First-principles data

According to BEEF-vdW, CaSn2BiSb (P2_1/m) (remark: doubtful: it includes the strain energy of another functional's geometry) has an energy of mixing from CaSn2Bi2 and CaSn2Sb2 in the Cmcm structure of -3.665 meV/atom.